Calculated properties

PBEsol gives a (0001) film of yttrium oxide (t ≈ 10 Å, outermost Y atoms replaced with Sc) a mean distance to the closest neighbouring atom of 2.108 angstrom, a distance between the outermost atomic planes of 7.957 angstrom and a substituent–host nearest-neighbor distance in the film of 1.919 angstrom. PBEsol gives a (100) film of CoCuAl (t ≈ 7 Å, outermost Al atoms replaced with Sn) a total magnetic moment per atom of 0.15 μB/atom. PBE gives orthorhombic BaSrHfTiO6 in Pmmm a mean atomic volume of 13.5 Å³ per atom. vdW-DF gives orthorhombic HfNiSi2(1 0 0) surface in Pmn21 (7.7 Å thick film) (remark: doubtful: it includes the strain energy of another functional's geometry) a surface energy γ of 1.13 J m-2. PBE predicts that a neutral Mn vacancy defect (v_Mn) in AlB2-type manganese diboride (24-atom host supercell, B-rich regime) has a defect formation enthalpy ΔHf of 0.49 eV. PET-OMAD-S (machine-learned potential) predicts that tetragonal zirconium monosulfide(0 0 1) surface in P4/nmm (21.4 Å thick film) has a surface energy γ of 0.28 J m-2. PBE gives orthorhombic ordered Si0.5Ge0.125Sn0.375 in Pmm2 a unit-cell edge length a of 4.208 angstrom, a cell length b of 8.312 angstrom, a cell parameter along the c axis of 5.982 angstrom, a crystal density of 4.295 g cm⁻³, a mean distance to the closest neighbouring atom of 2.508 angstrom and an average bond length from Ge to its 4 closest atoms of 2.562 angstrom. PBE+rVV10L gives platinum(0 0 1) surface (7.9 Å thick film) a calculated band-gap energy of 0.00 eV. When bulk Pt (Fm-3m) is measured, the band gap is 0 eV (a metal, no gap). MACE-MPA-0 (machine-learned potential) gives orthorhombic LiBi2 in Cmcm a ΔEf of -0.20 eV/atom. r2SCAN+D4 predicts that rhombohedral Cd2PCl(11-20) surface in R3m (6.5 Å thick film) has a surface energy γ of 0.36 J m-2. HSE06@PBE gives magnesium oxide(0 0 1) surface (8.5 Å thick film) a calculated minimum direct band gap of 5.077 eV. Measurements on bulk MgO (Fm-3m) find a band gap of 7.8 eV (direct). RPBE predicts that Cl replacing Se (Cl_Se) (next to 1 Hf and 2 Ta) in a sheet of HfTaSe4 (-3% in-plane biaxial strain, 4.17% Cl doping) has an E_vac − EF of 4.87 eV.